First-principles data

formula & space group & system & method & remark & result \\
\hline
reaction H₂* → 2 H* on Si-terminated Mo₅Si₃(110) & - & - & RPBE//rev-vdW-DF2 & the path may rise further; probably too high; only an estimate, as no saddle converged & activation barrier from the adsorbed reactant 0.23 eV; energy of the transition state relative to the gas-phase reactant 0.25 eV \\
monoclinic InGaZnO₄ (indium gallium zinc oxide) & P2/m, no. 10 & Zn_Ga–W_In pair, Ga and Zn ordered in rows, charge +1, spin 1/2, on the In site with 6 O at a mean 2.19 Å, about C1 symmetry, nucleus: O with 1 W at 2.03 Å, 1 Zn at 2.04 Å and 2 In at 2.21 to 2.24 Å, 2.03 Å from the atom with the most spin & DD-PBE0 on HSE06 geometries & - & isotropic ¹⁷O hyperfine coupling a -2.51 MHz; axial ¹⁷O hyperfine coupling b (A∥ = a + 2b) -4.96 MHz; quadrupole coupling eQVzz/h of ¹⁷O -1.09 MHz; net spin on the atom (in its Voronoi cell) 0.042 electrons \\
the aqueous cleavage of the Ga-O bond of GaF2(H2O)-OGa(OH)2(H2O) (a cluster model of Ga2O3) by HF with H3O⁺ & - & 3 further explicit waters, etchant at 1 mol/L, its parts already together, an alternative to the lowest path found, a path on which the metal first binds the new group & ωB97M-V/C-PCM//B3LYP-D4 & this method missed its lab check; the metal has fewer neighbors than in many solids, so may react far more easily than its film; the metal may hold too few waters; ωB97M-V's barriers on metals are below measured ones; forms with a further bridge, which can be much lower, were left out & Gibbs energy barrier at 25 °C (largest rise from the reactants or any minimum reached first) 50.7 kJ/mol \\
cubic HfN (hafnium(III) nitride) & Fm3̄m, no. 225 & In_N center, Δμi ≤ 0 and vacancy E_f ≥ 0 as the only bounds on the rich limits, no limits from other compounds & RPBE on r2SCAN geometries & not checked against measurements & solution energy (Hf-rich, In from bulk In) 7.70 eV; solution energy (N-rich, In from bulk In) 8.47 eV \\
corundum (aluminium oxide) & - & W_Al center, dopant-favourable growth limit, (Δμ_W, Δμ_Al) = (0, -3.49) eV with respect to the elements & r2SCAN with HSE06 band edges & an unsure finite-size correction; not checked against measurements & formation energy with Fermi level at valence band top (charge +3) -6.61 eV \\
Mg grain-boundary diffusion in bcc Mo, Σ9 (114)/[11̄0] symmetric tilt boundary & - & - & DFT-PBEsol & the same calculation in r2SCAN missed its lab check & activation energy including any defect formation (along [22-1]) 3.67 eV \\
the gas-phase insertion Si(CH3)4 + SiF2 → CH3Si(CH3)2SiF2CH3 & - & - & ωB97M-V//ωB97X-D3(BJ) & - & reaction enthalpy at 298 K -117.5 kJ/mol; Gibbs energy of reaction at 100 °C and 1 bar -64.4 kJ/mol; Gibbs energy of reaction at 200 °C and 1 bar -49.3 kJ/mol; Gibbs energy of reaction at 300 °C and 1 bar -34.2 kJ/mol; Gibbs energy of reaction at 400 °C and 1 bar -19.2 kJ/mol \\
hydroxylated wurtzite ZnO(0001), with 5.6 bridging OH per nm² & - & reaction O-H* + Ta(NMe2)5 → O-Ta(NMe2)4* + HNMe2 (first ligand exchange), 1.08 nm² cell & rev-vdW-DF2//r2SCAN+rVV10 & not checked against measurements; the polar slab has an unscreened field & adsorption energy before reaction (negative if bound) -1.16 eV; reaction energy (from the separated reactants to the separated products) -0.26 eV; reaction energy (from the separated reactants to the separated products, at the best site found) -2.18 eV; reaction energy (from the separated reactants to the adsorbed products, before desorption) -1.09 eV; desorption energy of the gaseous product 0.83 eV \\
aqueous OH⁻-induced cleavage of Si-C in the low-k film cluster SiF₃-CH=CH₂ (as made or after a plasma) & - & with 3 extra explicit water molecules and 1 M etchant, via an associative route & ωB97M-V/SMD//B3LYP-D4 & this method missed its lab check & Gibbs energy of the reactant complex relative to the separated reactants (25 °C) 33.7 kJ/mol; Gibbs energy of the first intermediate relative to the separated reactants (adduct, 25 °C) -61.7 kJ/mol; Gibbs energy of the second transition state relative to the separated reactants (Si-O forms, 25 °C) -21.0 kJ/mol; Gibbs energy of the second intermediate relative to the separated reactants (adduct, 25 °C) -22.2 kJ/mol; Gibbs energy of the third transition state relative to the separated reactants (Si-C breaks and H transfer, 25 °C) 68.3 kJ/mol; Gibbs energy of the product complex relative to the separated reactants (25 °C) -154.9 kJ/mol \\
bare Si0.5Ge0.5(100), with buckled dimers (p(2×2)) & - & C atom (bonded to 3 H and Si; one of 3 alike) of intact adsorbed SiMe3(NMe2), coverage 0.82 per nm² & r2SCAN on r2SCAN+rVV10 geometries & one random arrangement of the alloy & Bader charge of C (ground state) -0.80 e; Bader charge of C (with the core hole, counting its charge) -1.44 e; adsorbate's gain of Bader electrons with the core hole (which overstates the charge transfer) 0.14; range of the initial-state C 1s shifts over the like atoms (highest less lowest) 0.25 eV \\
bare (111)-oriented silver surface & - & ordered monolayer of the phosphonic acid C2H7O3P (R-PO(OH)2 → RPO3H* + ½ H2, R = ethyl), 3.97 molecules/nm², 2 per cell & rev-vdW-DF2 & this kind of calculation missed its lab check; such changes were mostly too negative & change in work function on coating -0.65 eV \\
(0001) surface of β-Si₃N₄ covered by 6.0 NH₂ and 6.0 NH per nm² & - & reaction N-Si(SiCl3)Cl2* + N2H4 → N-Si(SiCl3)Cl(NHNH2)* + HCl (co-reactant's ligand exchange; following N-H* + Si2Cl6 → N-Si(SiCl3)Cl2* + HCl; the grafted Si is bonded to one NH of the surface; SiCl3 = trichlorosilyl), lateral cell area of 1.50 nm² & transition-state theory on rev-vdW-DF2//r2SCAN+rVV10 & r2SCAN+rVV10 missed its lab check on barriers; a higher saddle may lie on the way; the products lie above the transition state & log10 of the rate of crossing the barrier in s⁻¹ (from the gas at 1 Torr, per free site, 100 °C) -1.5; log10 of the rate of crossing the barrier in s⁻¹ (from the gas at 1 Torr, per free site, 200 °C) -0.8; log10 of the rate of crossing the barrier in s⁻¹ (from the gas at 1 Torr, per free site, 300 °C) -0.3; log10 of the rate of crossing the barrier in s⁻¹ (from the gas at 1 Torr, per free site, 400 °C) 0.0; log10 of the rate constant of crossing the barrier in s⁻¹ (from the adsorbed state, 100 °C) 2.5; log10 of the rate constant of crossing the barrier in s⁻¹ (from the adsorbed state, 200 °C) 5.0 \\
tetragonal Ti₂CN & I4₁/amd, no. 141 & Ta_Ti center, atomically ordered alloy & PBEsol on r2SCAN geometries & not checked against measurements & solution energy (against bulk Ta and bulk Ti) 0.81 eV \\
bare (0001)-oriented cobalt surface & - & Cl atom (in Cl2Ti; bonded to Ti, and to Co of the surface; one of 2 alike) of the adsorbed product of the step TiCl3* → TiCl2* + Cl* (earlier: TiCl4 dissociates at its bond to Cl), adsorbed at an areal density of 1.19/nm² & r2SCAN+rVV10 & the product may have lower forms & bond length Cl-Ti 2.29 Å; bond length Cl-Co (to the surface) 2.58 Å; height above the adsorbate-free surface's top heavy atom 2.7 Å \\
amorphous GaZnO_x (Ga/Zn = 2/1) & - & O atom (bonded to 2 Ga at 1.80 to 1.82 Å), defect-free, melt-quenched sample 8 & LAK on r2SCAN geometries & such values missed their lab check; a learned potential made the glass & quadrupole coupling C_Q of ¹⁷O 4.86 MHz \\
gaseous Si(OMe)3(dmae) & - & name: (2-dimethylaminoethoxy)trimethoxysilane & binary-encounter-Bethe (BEB) theory on Hartree-Fock orbitals with an ωB97M-V threshold & not checked against measurements & electron energy at the peak of the ionization cross section 84 eV \\
amorphous Ga-Zn-O (Ga:Zn = 1:2) containing one interstitial O₂ molecule & - & located by a void, where at net charge 0 it sits as triplet molecular O₂, one O free of metal bonds and the other forming a 2.49 Å Zn–O bond, electron chemical potential at the CBM, gaseous O₂ as reference state & HSE06 (relaxed in HSE06) & a learned potential made the glass; not checked against measurements, and a related check on crystals missed; without dispersion; one site in one model & formation energy (charge 0) 0.48 eV; formation energy (charge -1) -0.24 eV; formation energy (charge -2) -0.87 eV \\
(0001)-oriented wurtzite Al₀.₇₅Y₀.₂₅N between short-circuited nitrogen-terminated ZrN(111) electrodes & - & 8 cation planes, ordered alloy, rarer cation in zigzag chains, ZrN (rock salt) strained to fit, one domain, plane index increasing along P from the interface it points away from & r2SCAN+rVV10 & not checked against measurements; an electrode reconstructed; an interface reacted & density of states at the Fermi level in cation plane 1 0.0025 per eV per cation; density of states at the Fermi level in cation plane 2 4.8e-05 per eV per cation; density of states at the Fermi level in cation plane 3 1.2e-05 per eV per cation; density of states at the Fermi level in cation plane 4 4.8e-06 per eV per cation; density of states at the Fermi level in cation plane 5 1.9e-05 per eV per cation; density of states at the Fermi level in cation plane 6 0.00013 per eV per cation \\
amorphous Ga-Zn oxide (Ga:Zn = 5:1) & - & Zn atom (bonded to 4 O at 1.91 to 2.02 Å), defect-free, quenched sample 5 & LAK on r2SCAN geometries & such values missed their lab check; a learned potential made the glass & quadrupole coupling C_Q of ⁶⁷Zn 19.6 MHz \\
amorphous As2Se3 & - & reaction As-Se + NH3 → As-NH2 + H-Se of one molecule with one As-Se bond, at one 2.42 Å bond picked as typical, with the attacked As bonded to 3 Se, and the leaving Se to 2 As at an angle of 100° to the bond & transition-state theory on r2SCAN+rVV10 & not checked against measurements; a learned potential made the glass; no tunnelling or back reaction & log10 of the prefactor in s⁻¹ (including the zero-point term, 25 °C) 14.7; log10 of the rate constant in s⁻¹ (once the molecule is beside the bond, 400 °C) 4.6; log10 of the rate per bond in s⁻¹ (in equilibrium with the gas at 1 bar, 400 °C) -5.4; log10 of the prefactor in s⁻¹ (including the zero-point term, 400 °C) 13.2; log10 of the rate constant in s⁻¹ (once the molecule is beside the bond, 900 °C) 7.8; log10 of the rate per bond in s⁻¹ (in equilibrium with the gas at 1 bar, 900 °C) -0.8 \\
non-crystalline In–Ga–Zn oxide with [In]:[Ga]:[Zn] = 5:1:3 & - & Ga atom (bonded to 5 O; 3.73 Å from the defect) at interstitial H (charge +1; as a hydroxyl; nearest metals In at 2.6 Å, In at 2.6 Å, In at 2.7 Å, In at 2.7 Å and In at 2.8 Å) & LAK on r2SCAN geometries & such values missed their lab check; a learned potential made the glass; the sign means little, as η is near 1 & quadrupole coupling C_Q of ⁷¹Ga 10.2 MHz \\
amorphous Y2O3 & - & reaction Y-O + H2 → Y-H + H-O of one molecule with one Y-O bond, at one 2.28 Å bond picked for a low product, with the attacked Y bonded to 6 O, and the leaving O to 4 Y at angles of 89°, 100° and 134° to the bond & r2SCAN+rVV10 & this method missed its lab check on reaction energies; a learned potential made the glass; other bonds change too; the search is unsure in glasses with a metal; the attacked bond doesn't fully break & free energy of reaction (each gas at 1 bar, 25 °C) 0.41 eV; free energy of reaction (each gas at 1 bar, 400 °C) 0.91 eV; free energy of reaction (each gas at 1 bar, 900 °C) 1.57 eV \\
hydroxylated (1̄11) face of monoclinic-phase HfO₂ bearing 2.3 terminal and 2.3 bridging OH groups per square nanometer & - & O atom (bonded to C, and to 2 Hf of the surface) of intact adsorbed Cr(CO)6, adsorbed at an areal density of 0.76/nm² & r2SCAN on r2SCAN+rVV10 geometries & a bond of the surface opens & Bader charge of O (ground state) -1.30 e \\
gas-phase ligand-exchange reaction SiF₄ + GeH₄ → SiHF₃ + GeH₃F & - & - & CCSD(T)//ωB97X-D3(BJ) & not checked against measurements; its basis overbinds saddles with such heavy atoms, so the barrier is probably too low & activation enthalpy at 298 K (from separated reactants, singlet path) 207.7 kJ/mol \\